DFT results

compound	space group	theory	remark	density of states within about 0.2 eV of the Fermi level [states/eV per atom]	spin polarisation near the Fermi level [%]	largest spin moment on one atom [μB]
tetragonal Mn<sub>2</sub>YP<sub>2</sub>	I4/mmm	r2SCAN	doubtful: it relaxed to a cell whose proportions differ from the given one's by over 8%	0.528	38.77	2.477